DFT results

HISS run on (100) Ti6RhCu surface in I4/mmm, film thickness 6.4 Å finished: calculated bandgap = 0.00 eV
DFT-PBEsol run on KRuTeO6 in P312, neutral Ru self-interstitial, cell size N_atoms = 27 (remark: not the ground state) finished: density of states within about 0.4 eV of the Fermi energy = 0.322 states/eV per atom, spin polarization near the Fermi level = -24.75 %, net spin magnetisation per cell = 7 μB, largest atomic spin magnetic moment = 1.173 μB
DFT-PBEsol run on Zn5S2SeTe2 in R3m, neutral Zn vacancy (next to 3 S and 1 Se), 40-atom supercell, elemental reference states finished: formation energy E_f = 2.85 eV
r2SCAN-L run on Al4B4N7P in Pm, substitutional Si on the B site (site 3 of 4), 25% Si doping finished: density of states within about 0.4 eV of the Fermi energy = 0.084 states/eV per atom
SCAN0 run on SrPt4Sb4P2 in Cc finished: calculated bandgap = 1.30 eV
DFT-r2SCAN run on (010) MgBe2Se3 surface in Cc, film thickness 5.8 Å finished: conduction band minimum below the vacuum level = 2.96 eV
DFT-PBEsol run on Fe3Pt2Pd2Ni3 in P4mm finished: heat of formation = -0.04 eV per atom
DD-RSH-CAM run on CaMnF6 in R-3, neutral Mn self-interstitial, cell size N_atoms = 32 (remark: doubtful) finished: calculated max. energy gap near E_F = 3.558 eV